Calculated properties

crystal & symmetry & system & functional & remark & result \\
\hline
Sr5TaN4F2 & Amm2 & - & r2SCAN meta-GGA & - & hole effective mass along the c axis 0.92 m_0; b-axis hole mass m$_h$,b 1.4 m_0; effective mass of holes in the a direction 6.7 m_0 \\
Fe$_2$Pd$_9$Ag & P4/mmm & - & r2SCAN + SOC & - & magnetocrystalline anisotropy constant -0.43 MJ/m³; MAE -0.24 meV per magnetic atom \\
C18H13ClN2O & P-1 & - & r2SCAN+rVV10 shifted to the HSE06 gap & - & photon energy hν at the 10 per micron onset of direct absorption 2.80 eV \\
AgPdF$_6$ & P$\bar{1}$ & - & r2SCAN meta-GGA & - & density of states effective mass for electrons 6.7 m_0; effective conduction band density of states (300 K) 4.3e+20 cm^-3 \\
MnRhSbO$_6$ & C2/c & - & r2SCAN+U & - & E above hull 131 meV/atom; total density of states (TDOS) at E$_F$ 0.33 per eV per atom; bare linear specific-heat coefficient γ$_b$ 6.93 mJ/(mol K²); density 6.36 g/cm^3; formation energy with SOC -1.437 eV per atom \\
P$_2$Te$_2$O$_9$ & Cc & C incorporated on the O sublattice, site 4a: 0.07 0.09 0.17 & r2SCAN with HSE06 band edges & further charges may be stable & transition level ε(4+/3+) measured from the VBM 1.59 eV; transition level ε(4+/3+) measured down from the CBM 3.48 eV; transition level ε(3+/2+) measured from the VBM 1.67 eV; transition level ε(3+/2+) measured down from the CBM 3.40 eV; transition level ε(2+/0) measured from the VBM 2.47 eV; transition level ε(2+/0) measured down from the CBM 2.60 eV \\
CuNb$_{13}$O$_{33}$ & C2/m & Mg incorporated on the Cu sublattice & r2SCAN with HSE06 band edges & further charges may be stable; By its imaginary polar vibration the perfect crystal would distort at 0 K, and these numbers are for the undistorted form & transition level ε(+/0) measured from the VBM 1.97 eV \\
TaN on Ga2AsSb(001) & - & - & r2SCAN meta-GGA & - & interface energy per unit area 0.74 J m⁻² \\